An In atom (bonded to 6 O; 2.03 Å from the defect) at an O vacancy (charge +2; the missing O was bonded to 3 In and 1 Ga; nearest metals In at 2.0 Å, Ga at 2.2 Å, In at 2.4 Å, In at 2.8 Å and Zn at 3.5 Å) in a-InGaZnO4 at a low density of 4.75 g/cm³ was studied in HSE06 on r2SCAN geometries (remark: such values missed their lab check, which had only other elements; a learned potential made the glass), where its ¹¹⁵In quadrupole coupling C_Q (eQV_zz/h) equals 336 MHz.